DFT results

formula; space group; theory; remark; formation energy per atom [eV/atom]
In4NP2As; Pmm2; PBEsol; -; -0.04
orthorhombic ZnSn3O4; Amm2; MACE-MPA-0 (machine-learned potential); doubtful: it includes the strain energy of another functional's geometry; -1.32
tetragonal SnCd2SiAs4; I-42m; HSE06; -; -0.16
SrTaIr; P4/nmm; LDA; -; -0.34
orthorhombic ordered Hg0.6Zn0.4S; Imm2; AM05; doubtful: it includes the strain energy of another functional's geometry; -0.37
rhombohedral Bi2ZrCa; R-3m; r2SCAN-L; doubtful: it includes the strain energy of another functional's geometry; -0.64
rhombohedral NaSbTe2; R-3m; r2SCAN; -; -0.54
trigonal ZnCdMg2Se4; P3m1; r2SCAN; -; -1.12
tetragonal AlAu2Mg; P4/mmm; PBEsol; -; -0.49
In2SeS; Cm; r2SCAN+D3(BJ); -; -0.69
orthorhombic CdZnCa2Ba2S6; Amm2; PET-OMat-S (machine-learned potential); -; -1.62
Ca3Al2Se6; R3; LDA; -; -1.36